Calculated properties

When BiPtLa (#186) is calculated with DFT-HSE06, the calculated bandgap energy is 0.0 eV.
When Mn4SrS8 (#166) is calculated with DFT-HSE06, the calculated bandgap energy is 0.0 eV.
We ran DFT-r2SCAN on KCr(SeO4)2 (C2/m) and found that its calculated bandgap energy is 2.7 eV.
When BaTl2Se2 (#166) is calculated with r²SCAN+rVV10, the calculated bandgap energy is 1.8 eV.
We ran r²SCAN+U on PuPb2KBr8 (#10) and found that its calculated bandgap energy is 2.0 eV.
When RhRbCs2Cl6 (#225) is calculated with DFT-HSE06, the calculated bandgap energy is 3.5 eV.
When TlCs2AsF6 (#225) is calculated with DFT-r2SCAN, the calculated bandgap energy is 2.8 eV.
When C10H12AgAsF6N4 (#15) is calculated with DFT-HSE06, the calculated bandgap energy is 4.0 eV.
We ran DFT-HSE06 on La3YTe6 (P21/c) and found that its calculated bandgap energy is 1.7 eV.
In the lab, SnHgAg2S4 (orthorhombic) shows a band gap of 1.38 eV (298 K). When SnHgAg2S4 (#121) is calculated with DFT-HSE06, the calculated bandgap energy is 0.9 eV.
When beta-ZrNI is calculated with DFT-HSE06, the calculated bandgap energy is 1.5 eV.
When Pd4RhFe5 (#123) is calculated with DFT-r2SCAN, the calculated bandgap energy is 0.0 eV.
We ran DFT-HSE06 on KNa2TaO4 (I-42m) and found that its calculated bandgap energy is 5.7 eV.
We ran DFT-HSE06 on YAsSe (#62) and found that its calculated bandgap energy is 0.0 eV.
We ran DFT-r2SCAN on SnCuPt2 (#139) and found that its calculated bandgap energy is 0.0 eV.
When KRbAs2S4 (#5) is calculated with DFT-HSE06, the calculated bandgap energy is 2.6 eV.
When MgLi2TeSe4 (#74) is calculated with DFT-HSE06, the calculated bandgap energy is 0.7 eV.
We ran DFT-HSE06 on BePbF4 (#141) and found that its calculated bandgap energy is 7.1 eV.
We ran DFT-HSE06 on VSe2 (#64) and found that its calculated bandgap energy is 0.7 eV.
When Fr2YAgCl6 (Fm-3m) is calculated with DFT-HSE06, the calculated bandgap energy is 5.3 eV.
We ran DFT-HSE06 on MnFeB2O6 (#2) and found that its calculated bandgap energy is 2.0 eV.
We ran DFT-HSE06 on Mn5NaCl12 (#12) and found that its calculated bandgap energy is 0.6 eV.
We ran DFT-r2SCAN on Ni2Li3H7 (#139) and found that its calculated bandgap energy is 0.0 eV.
When SnRu2Ce2 (#65) is calculated with DFT-HSE06, the calculated bandgap energy is 0.0 eV.
When AlMnLi2S4 (#10) is calculated with DFT-HSE06, the calculated bandgap energy is 0.7 eV.
We ran DFT-r2SCAN on CuCoMg4La2 (#38) and found that its calculated bandgap energy is 0.0 eV.
We ran DFT-HSE06 on LiScPdGe (F-43m) and found that its calculated bandgap energy is 0.8 eV.
When Ni4Mg5La9 (#123) is calculated with DFT-r2SCAN, the calculated bandgap energy is 0.0 eV.
We ran DFT-HSE06 on TaVO5 (Pnma) and found that its calculated bandgap energy is 3.6 eV.
When VMg2N3 (#15) is calculated with DFT-r2SCAN, the calculated bandgap energy is 0.7 eV.
We ran DFT-HSE06 on Sn3TeSe2 (P-3m1) and found that its calculated bandgap energy is 0.0 eV.
When C14H17NO6S (#2) is calculated with r²SCAN+rVV10, the calculated bandgap energy is 2.7 eV.